Relaxed structures from a DFT study of interstitial Zn at the As core of the 90° Shockley partial in AlAs (F-43m)

They can include metastable forms and reference structures, such as a clean host or a free molecule. Learned potentials proposed many of the starting structures, and made any amorphous part.

The defect in the dipole's cell (Al288As288Zn, charge +2, net moment 2 μB), relaxed in r2SCAN:
577
Lattice="19.6482 -19.728 0.0167 22.0094 19.728 -0.0284 0 0 16.0645" pbc="T T T"
As 20.447 -16.859 0.021
Al 22.737 -16.025 0.025
As 15.684 -13.57 0.024
As 22.635 -13.566 0.012
Al 18.006 -12.743 0.021
As 10.99 -10.29 0.031
As 17.975 -10.277 0.012
Al 20.295 -9.459 0.008
Al 13.323 -9.447 0.008
As 20.327 -6.993 0.003
Al 29.506 -6.293 0.002
Al 8.613 -6.155 0.027
As 29.546 -3.8 -0.003
As 8.526 -3.692 0.033
As 36.253 -3.738 0.039
Al 3.827 -2.874 0.023
Al 1.144 0.416 0.015
As 35.483 2.817 0.025
As 7.632 2.89 0.005
As 14.411 3.022 -0.006
Al 37.801 3.691 0.008
Al 16.695 3.775 -0.003
As 30.653 6.088 0.031
As 16.757 6.211 0.002
As 23.631 6.175 -0.007
Al 32.998 6.944 0.017
Al 19.054 7.019 -0.005
Al 25.962 6.989 -0.002
As 26 9.45 0
As 19.069 9.467 0.002
Al 14.465 10.239 0.02
Al 21.372 10.292 -0.004
Al 28.33 10.262 0.014
As 21.33 12.748 -0.003
As 28.303 12.73 0.002
Al 16.715 13.541 0.012
Al 23.638 13.568 -0.005
As 23.528 16.026 -0.012
Al 18.877 16.85 -0.002
As 3.5 -0.418 0.062
Al 35.888 0.349 0.077
Al 7.932 0.429 0.094
Al 30.661 3.601 0.075
As 14.434 12.681 0.057
Al 31.918 -3.105 0.166
Al 13.972 0.628 0.256
As 32.154 -0.679 0.423
Al 11.665 0.629 1.39
As 12.261 -3.595 1.87
As 10.975 2.947 1.94
As 16.991 -16.853 2.035
Al 19.298 -16.023 2.033
As 19.18 -13.564 2.025
As 26.068 -13.518 1.998
Al 14.484 -12.776 2.033
Al 21.486 -12.742 2.021
As 14.476 -10.29 2.021
As 21.447 -10.282 2.014
As 28.339 -10.259 1.995
Al 16.811 -9.458 2.022
Al 23.75 -9.456 2.011
Al 30.657 -9.505 2.002
Al 9.831 -9.424 2.04
As 30.655 -7.068 2.003
As 16.849 -6.985 2.02
As 23.771 -6.998 2.005
As 9.844 -6.928 2.03
Al 19.185 -6.168 2.013
Al 26.077 -6.201 2.005
Al 12.191 -6.086 1.961
As 5.04 -3.682 2.038
As 19.313 -3.701 2.012
As 26.152 -3.735 1.995
Al 28.448 -2.965 2.029
Al 21.649 -2.865 2
Al 14.698 -2.828 1.983
As 28.764 -0.459 1.973
As 15.269 -0.43 2.048
As 21.97 -0.41 1.982
Al 17.537 0.416 2.018
Al 24.304 0.444 1.952
Al 39.367 0.42 1.993
As 4.23 2.867 2.013
As 17.767 2.873 2
As 24.674 2.883 1.986
Al 34.248 3.552 2.046
Al 20.067 3.717 2.001
Al 27.039 3.693 1.999
Al 6.479 3.766 1.986
Al 13.238 3.82 1.972
As 34.158 6.058 2.018
As 13.302 6.249 2.004
As 20.177 6.172 2.002
As 27.137 6.154 2.003
Al 29.494 6.942 2.043
Al 8.709 7.033 1.965
Al 15.611 7.008 2.008
Al 22.486 7.008 2.003
As 15.618 9.447 2.022
As 29.517 9.43 2.021
As 22.523 9.466 2.005
Al 17.914 10.275 2.009
Al 24.841 10.289 2.007
As 17.873 12.725 2.012
As 24.814 12.752 2.006
Al 20.165 13.561 2.006
Al 27.135 13.579 2.011
As 20.051 16.014 1.998
Al 22.339 16.85 1.995
As 22.05 19.306 1.992
Al 32.951 -6.264 2.102
Al 7.359 -2.812 2.071
Al 35.18 -2.84 2.069
As 34.751 -0.455 2.058
Al 4.655 0.424 2.072
As 31.793 2.749 2.12
As 32.939 -3.83 2.22
As 7.03 -0.359 2.203
Al 31.148 0.369 2.384
As 11.806 -0.405 3.674
Al 11.191 -2.78 3.93
Al 35.975 0.401 3.926
As 20.453 -16.856 4.044
Al 22.746 -16.024 4.042
As 15.697 -13.56 4.036
As 22.635 -13.569 4.03
Al 18.017 -12.738 4.032
Al 24.926 -12.737 4.021
As 10.993 -10.292 4.041
As 17.983 -10.275 4.026
As 24.885 -10.287 4.017
Al 20.301 -9.457 4.022
Al 27.185 -9.487 4.006
Al 13.317 -9.42 4.021
As 20.334 -6.994 4.017
As 27.183 -7.048 4.009
As 13.337 -6.927 3.999
Al 29.499 -6.335 4.008
Al 22.648 -6.167 4.014
Al 15.693 -6.138 4.027
Al 8.686 -6.032 4.037
As 29.506 -3.915 3.99
As 36.309 -3.752 4.045
As 15.794 -3.666 4.032
As 22.763 -3.705 4.008
As 8.72 -3.51 4.042
Al 3.804 -2.88 4.036
Al 18.174 -2.86 4.019
Al 25.077 -2.884 4.009
As 3.484 -0.424 4.043
As 25.348 -0.424 3.978
As 38.31 -0.418 4.024
Al 1.156 0.421 4.025
Al 14.09 0.404 4.005
Al 20.887 0.43 4.026
Al 27.627 0.453 3.96
As 28.208 2.848 4.015
As 35.508 2.846 4.044
As 14.329 2.871 3.956
As 21.194 2.88 4.008
As 7.569 3.012 4.007
Al 16.626 3.702 3.994
Al 23.523 3.721 4.001
Al 37.823 3.707 4.014
Al 9.854 3.814 3.951
As 16.725 6.156 4.01
As 23.643 6.18 4.006
As 9.86 6.252 3.961
Al 33.001 6.942 4.024
Al 12.157 7.041 3.999
Al 19.028 6.988 4.007
Al 25.974 7.004 4.009
As 19.056 9.441 4.012
As 12.156 9.473 4.007
As 26.023 9.473 4.011
Al 14.473 10.232 4.033
Al 21.359 10.277 4.013
Al 28.357 10.305 4.019
As 21.322 12.733 4.013
As 28.364 12.794 4.011
Al 16.737 13.531 4.029
Al 23.628 13.558 4.012
As 23.512 16.015 4.007
Al 18.919 16.853 4.018
As 18.553 -0.415 4.069
Al 30.651 3.596 4.121
As 30.655 6.084 4.07
As 14.46 12.664 4.067
Al 31.732 -3.04 4.209
Al 8.056 0.617 4.277
As 31.234 -0.625 4.727
Al 10.392 0.639 5.345
As 28.91 -0.615 5.742
As 34.909 -0.46 5.94
As 10.98 2.96 5.928
Al 13.255 3.761 5.944
As 19.179 -13.561 6.045
As 26.07 -13.517 6.043
Al 14.523 -12.729 6.041
Al 21.486 -12.741 6.039
As 14.494 -10.256 6.028
As 21.447 -10.282 6.032
As 28.343 -10.26 6.014
Al 23.751 -9.457 6.024
Al 30.652 -9.485 6.032
Al 9.831 -9.423 6.045
Al 16.826 -9.446 6.033
As 16.862 -6.981 6.025
As 23.773 -7.002 6.021
As 30.651 -7.049 6.035
As 9.842 -6.927 6.041
Al 19.195 -6.166 6.026
Al 26.081 -6.209 6.018
Al 12.187 -6.088 6.024
As 26.16 -3.755 6.01
As 5.022 -3.709 6.034
As 19.321 -3.704 6.019
As 12.245 -3.594 6.021
Al 28.473 -3.031 5.981
Al 21.656 -2.866 6.019
Al 35.165 -2.922 6.034
Al 7.332 -2.83 6.031
As 21.99 -0.416 6.029
Al 24.305 0.449 6.007
Al 39.41 0.433 6.018
As 4.231 2.874 6.04
As 17.73 2.87 6.012
As 24.665 2.891 6.011
Al 20.051 3.707 6.011
Al 27.023 3.712 6.006
Al 6.49 3.766 6.032
As 13.295 6.201 5.99
As 20.166 6.164 6.016
As 27.129 6.17 6.019
As 34.207 6.155 6.034
Al 8.714 7.028 5.976
Al 15.6 6.99 6.014
Al 22.481 6.997 6.014
As 15.615 9.431 6.036
As 29.512 9.45 6.032
As 22.518 9.455 6.019
Al 17.915 10.253 6.022
Al 24.837 10.277 6.019
As 17.885 12.7 6.025
As 24.807 12.738 6.018
Al 20.172 13.553 6.026
Al 27.127 13.561 6.014
As 20.069 16.009 6.025
Al 22.353 16.851 6.024
As 22.092 19.313 6.028
As 16.989 -16.848 6.059
Al 19.299 -16.02 6.055
Al 32.958 -6.28 6.085
As 32.935 -3.842 6.149
Al 14.651 -2.831 6.058
As 6.809 -0.419 6.128
As 14.986 -0.374 6.143
Al 4.52 0.418 6.086
Al 17.38 0.427 6.06
As 31.971 2.823 6.144
Al 34.316 3.69 6.052
Al 29.48 6.97 6.051
Al 32.674 0.449 6.41
As 10.364 -0.393 7.677
Al 10.866 -2.819 7.948
As 25.529 -0.414 7.935
Al 27.912 0.427 7.863
Al 35.991 0.388 7.934
Al 9.879 3.809 7.924
As 22.642 -13.559 8.049
Al 24.926 -12.699 8.038
As 17.979 -10.272 8.045
As 24.902 -10.25 8.034
Al 20.3 -9.453 8.04
Al 13.325 -9.44 8.04
Al 27.208 -9.448 8.021
As 13.361 -6.961 8.018
As 20.336 -6.989 8.036
As 27.232 -6.994 8.024
Al 15.71 -6.162 8.036
Al 22.653 -6.163 8.029
Al 29.542 -6.209 8.034
As 36.295 -3.789 8.032
As 8.54 -3.669 8.049
As 15.835 -3.697 8.032
As 22.782 -3.697 8.022
As 29.615 -3.74 8.022
Al 18.195 -2.877 8.032
Al 25.102 -2.862 8.006
As 18.526 -0.427 8.038
As 38.304 -0.432 8.018
Al 20.858 0.431 8.019
As 7.647 2.888 8.014
As 21.176 2.879 8.022
As 28.243 2.862 7.981
As 14.35 3.032 8.007
Al 23.511 3.72 8.016
Al 37.818 3.706 8.041
Al 16.674 3.755 8.021
As 9.86 6.237 7.98
As 16.739 6.194 8.027
As 23.629 6.175 8.026
Al 12.167 7.004 7.998
Al 19.042 7.006 8.026
Al 25.962 6.991 8.029
Al 32.998 6.96 8.039
As 12.163 9.436 8.008
As 19.063 9.456 8.035
As 26.001 9.453 8.031
Al 14.468 10.229 8.044
Al 21.368 10.282 8.03
Al 28.332 10.27 8.041
As 21.331 12.738 8.035
As 28.309 12.74 8.03
Al 16.735 13.495 8.029
Al 23.639 13.56 8.03
As 23.533 16.018 8.031
Al 18.906 16.832 8.028
As 20.458 -16.853 8.067
Al 22.748 -16.018 8.059
As 15.688 -13.559 8.056
Al 18.012 -12.737 8.053
As 10.991 -10.278 8.059
Al 8.621 -6.139 8.05
Al 3.831 -2.877 8.056
As 3.489 -0.425 8.123
Al 1.155 0.422 8.088
Al 8.011 0.435 8.06
As 35.495 2.827 8.059
Al 30.651 3.63 8.092
As 30.656 6.11 8.056
As 14.442 12.669 8.08
Al 31.941 -3.018 8.212
Al 14.053 0.638 8.186
As 32.509 -0.615 8.699
Al 11.501 0.673 9.536
As 34.774 -0.611 9.82
As 12.239 -3.595 9.918
As 28.819 -0.466 9.921
Al 24.346 0.433 9.949
As 26.075 -13.529 10.033
As 21.451 -10.278 10.046
As 28.339 -10.269 10.025
Al 23.755 -9.45 10.041
Al 30.656 -9.523 10.027
As 30.649 -7.094 10.022
As 23.784 -6.992 10.034
Al 19.188 -6.168 10.044
Al 26.091 -6.185 10.024
Al 12.185 -6.093 10
As 19.318 -3.702 10.045
As 26.187 -3.721 10.012
Al 14.667 -2.86 10.019
Al 21.656 -2.863 10.024
Al 28.492 -2.931 10.008
As 21.993 -0.411 10.011
Al 39.346 0.43 10.042
As 4.251 2.869 10.049
As 17.735 2.873 10.035
As 24.683 2.879 10.011
As 10.974 3.008 9.951
Al 20.051 3.714 10.031
Al 27.052 3.688 10.006
Al 6.504 3.756 9.997
Al 13.251 3.84 10.023
As 34.154 6.076 10.042
As 20.165 6.169 10.037
As 27.138 6.152 10.03
As 13.299 6.259 10.031
Al 8.713 7.024 9.988
Al 15.614 7.004 10.04
Al 22.48 7.003 10.034
As 22.52 9.461 10.041
Al 17.914 10.267 10.045
Al 24.839 10.285 10.04
As 24.816 12.748 10.042
Al 20.166 13.551 10.042
Al 27.138 13.575 10.042
As 20.051 16.007 10.041
Al 22.339 16.847 10.034
As 22.023 19.303 10.044
As 16.994 -16.846 10.071
Al 19.303 -16.016 10.07
As 19.18 -13.559 10.059
Al 14.483 -12.77 10.063
Al 21.486 -12.737 10.053
As 14.476 -10.286 10.054
Al 16.811 -9.457 10.054
Al 9.83 -9.423 10.069
As 16.851 -6.984 10.055
As 9.839 -6.927 10.058
Al 32.945 -6.318 10.128
As 5.045 -3.684 10.071
Al 35.166 -3.04 10.053
Al 7.368 -2.834 10.091
As 15.113 -0.422 10.108
Al 4.663 0.428 10.096
Al 17.453 0.425 10.052
As 31.769 2.787 10.147
Al 34.217 3.579 10.056
Al 29.489 6.953 10.068
As 15.618 9.44 10.051
As 29.514 9.438 10.05
As 17.873 12.717 10.052
As 32.908 -3.888 10.24
As 7.071 -0.369 10.173
Al 31.077 0.417 10.374
As 11.649 -0.388 11.775
Al 27.65 0.477 11.838
As 24.883 -10.293 12.047
Al 27.182 -9.496 12.035
As 27.177 -7.057 12.033
As 20.335 -6.999 12.046
As 13.336 -6.925 12.035
Al 29.497 -6.36 12.025
Al 22.649 -6.168 12.037
As 29.501 -3.943 11.982
As 22.77 -3.706 12.029
Al 18.17 -2.863 12.047
Al 25.084 -2.882 12.009
Al 11.145 -2.822 11.981
As 25.378 -0.421 11.997
As 38.134 -0.425 11.985
Al 20.863 0.428 12.031
Al 35.752 0.408 11.985
As 14.308 2.888 12.012
As 21.186 2.876 12.031
As 28.207 2.862 12.046
As 7.606 3.022 12.048
Al 16.622 3.705 12.044
Al 23.52 3.716 12.018
Al 37.804 3.692 12.04
Al 9.888 3.83 12.001
As 16.717 6.158 12.049
As 23.64 6.175 12.035
As 9.863 6.256 11.997
Al 12.164 7.036 12.041
Al 19.024 6.988 12.046
Al 25.973 6.997 12.036
As 12.154 9.465 12.04
As 26.02 9.466 12.043
Al 21.357 10.276 12.049
As 28.357 12.785 12.047
Al 23.627 13.556 12.046
As 23.512 16.015 12.044
Al 18.886 16.85 12.039
As 20.46 -16.855 12.075
Al 22.751 -16.02 12.07
As 15.681 -13.573 12.067
As 22.633 -13.568 12.061
Al 18.006 -12.747 12.064
Al 24.925 -12.742 12.051
As 10.992 -10.289 12.072
As 17.978 -10.283 12.058
Al 20.297 -9.462 12.052
Al 13.317 -9.421 12.056
Al 8.679 -6.061 12.074
Al 15.692 -6.136 12.059
As 36.28 -3.758 12.098
As 15.787 -3.66 12.065
As 8.698 -3.541 12.076
Al 3.806 -2.884 12.07
As 3.483 -0.427 12.062
As 18.505 -0.412 12.084
Al 1.144 0.42 12.059
Al 14.002 0.441 12.114
As 35.46 2.853 12.052
Al 30.637 3.63 12.148
As 30.648 6.107 12.099
Al 32.998 6.946 12.057
As 19.052 9.443 12.053
Al 14.474 10.212 12.067
Al 28.354 10.297 12.055
As 14.456 12.641 12.1
As 21.32 12.733 12.052
Al 16.727 13.516 12.068
Al 31.718 -3.06 12.22
Al 7.944 0.629 12.244
As 31.194 -0.639 12.632
Al 10.461 0.658 13.628
As 28.858 -0.659 13.693
As 28.337 -10.268 14.046
As 23.757 -7.012 14.05
Al 26.064 -6.23 14.039
As 26.118 -3.772 14.035
As 19.322 -3.707 14.043
Al 28.431 -3.111 13.958
Al 21.656 -2.869 14.037
As 34.821 -0.452 14.039
As 21.981 -0.417 14.031
Al 39.295 0.415 14.02
Al 24.29 0.456 13.998
As 17.735 2.868 14.049
As 24.656 2.892 14.037
As 10.976 2.996 14.005
Al 20.053 3.704 14.039
Al 27.008 3.714 14.028
Al 13.289 3.763 14.041
As 13.291 6.203 14.039
As 20.168 6.163 14.049
Al 8.714 7.021 14.021
Al 22.482 6.995 14.044
Al 22.333 16.857 14.048
As 22.018 19.315 14.029
As 16.968 -16.856 14.078
Al 19.285 -16.031 14.078
As 19.168 -13.571 14.075
As 26.07 -13.524 14.071
Al 14.516 -12.738 14.078
Al 21.476 -12.75 14.07
As 14.491 -10.265 14.06
As 21.438 -10.29 14.063
Al 16.823 -9.451 14.064
Al 23.741 -9.467 14.052
Al 30.649 -9.501 14.067
Al 9.832 -9.432 14.083
As 30.641 -7.063 14.061
As 16.861 -6.984 14.053
As 9.841 -6.935 14.081
Al 32.952 -6.305 14.115
Al 19.194 -6.169 14.052
Al 12.184 -6.089 14.061
As 5.022 -3.709 14.069
As 12.24 -3.587 14.059
Al 7.339 -2.86 14.074
Al 35.123 -2.912 14.093
Al 14.651 -2.807 14.094
As 6.845 -0.424 14.144
Al 4.528 0.426 14.085
Al 17.344 0.427 14.094
As 4.236 2.877 14.065
Al 34.289 3.678 14.099
Al 6.495 3.762 14.091
As 34.199 6.145 14.066
As 27.127 6.169 14.052
Al 15.601 6.991 14.062
Al 29.48 6.966 14.091
As 15.613 9.432 14.078
As 29.511 9.445 14.069
As 22.52 9.454 14.052
Al 17.91 10.265 14.063
Al 24.838 10.274 14.052
As 17.871 12.717 14.075
As 24.807 12.737 14.051
Al 20.16 13.564 14.057
Al 27.127 13.556 14.051
As 20.042 16.024 14.053
As 32.907 -3.873 14.16
As 14.947 -0.351 14.213
As 31.94 2.828 14.156
Al 32.54 0.432 14.36
Zn 29.912 -1.102 15.848
As 10.203 -0.437 15.805
As 13.363 -6.968 16.047
Al 25.078 -2.891 16.047
Al 10.845 -2.835 15.987
As 18.553 -0.428 16.04
As 25.427 -0.429 15.979
Al 20.869 0.43 16.031
Al 27.707 0.502 16.003
As 28.223 2.88 16.021
Al 23.51 3.722 16.049
Al 9.871 3.806 16.034
As 9.856 6.238 16.025
Al 12.164 7.008 16.05
As 12.16 9.441 16.048
Al 24.917 -12.707 16.069
As 24.888 -10.26 16.063
Al 27.194 -9.47 16.054
As 27.193 -7.018 16.056
Al 15.711 -6.161 16.064
Al 22.643 -6.171 16.061
As 15.84 -3.698 16.055
As 22.76 -3.703 16.053
Al 18.198 -2.874 16.057
As 38.245 -0.424 16.052
As 21.183 2.878 16.05
